DFT results

Compound	Symmetry	System	Functional	Result
Pt4S3Se3Te2	P1	Bi substituting for Te (site 1 of 2), 1 in 4	r2SCAN+D3(BJ)	electronic DOS in a window of about ±0.4 eV centered on the Fermi energy 0.313 states/eV per atom
ZrCoPt2	P4/mmm	Ir substituting for Pt, 1 in 16	r²SCAN	electronic DOS in a window of about ±0.4 eV centered on the Fermi energy 0.375 states/eV per atom; spin polarisation of the electronic states near the Fermi level -59.23 %; total spin magnetic moment of the cell 8.266 Bohr magnetons; largest on-site spin moment 1.404 Bohr magnetons
Ru3Pt intermetallic	P63/mmc	-	GAM	electronic DOS in a window of about ±0.4 eV centered on the Fermi energy 1.283 states/eV per atom
AgCu3 intermetallic	P4/mmm	zinc dopant on a silver site, 12.5% Zn	GGA-PBEsol	electronic DOS in a window of about ±0.4 eV centered on the Fermi energy 0.287 states/eV per atom